| compound | symmetry | method | volume [Å³/atom] |
|---|---|---|---|
| tetragonal Zr<sub>2</sub>Ru<sub>5</sub>Si<sub>2</sub>Sb | P4/mbm | DFT-r2SCAN | 15.6 |
| tetragonal strontium platinum silicide (SrPt<sub>4</sub>Si<sub>4</sub>) | I422 | DFT-r2SCAN | 18.1 |